Calculated properties

| Formula | Space group | Case | Method | Remark | Result |
|---|---|---|---|---|---|
| clean Si(001)-2×1 at an in-plane strain of +3.0% | - | reaction Ge (adatom) + Si (top layer) → Ge (top layer) + Si (adatom) (an adatom's exchange into the top layer), 2.51 nm² supercell | RPBE//r2SCAN+rVV10 | not checked against measurements; a bare dimer is flat rather than buckled in some state; its electronic state is in doubt; on this stretched face a flat dimer may be lower | reaction energy 0.94 eV |
| gaseous Ta2Br10 | - | from the crystal with space group C2/m, 3 formula units per primitive cell | rev-vdW-DF2 | - | dipole moment μ 0.00 D; harmonic wavenumber of the lowest-frequency vibrational mode 31 cm⁻¹; mean r(Ta–Br) 2.543 angstrom |
| cubic Mo | Im-3m | Si impurity on the (110) surface, unreconstructed vicinal (5 4 -1) surface, steps along [1-11], terrace width 11.5 Å, one Si atom per 8.1 Å of step length | RPBE on rescaled PBEsol geometries | not checked against measurements | energy gain on moving from the preferred terrace site to the preferred step site (positive if more stable at the step) 0.24 eV; change in step energy per unit length on moving Si from the terrace to the step -29 meV/Å; log10 of the step-to-terrace site occupancy ratio (most stable site of each, dilute Boltzmann estimate at 25 °C) 4.1; log10 of the step-to-terrace site occupancy ratio (most stable site of each, dilute Boltzmann estimate at 200 °C) 2.6; log10 of the step-to-terrace site occupancy ratio (most stable site of each, dilute Boltzmann estimate at 400 °C) 1.8 |
| N interstitial in an Pt(111)-electroded amorphous HfO2 stack | - | 0.9 Å from the outermost electrode layer at interface 1, areal density 9.9×10¹³ cm⁻² | LAK | one site in one model; run without spin; not checked against measurements | defect formation energy at the electrode Fermi level, referenced to N2 molecules 0.84 eV |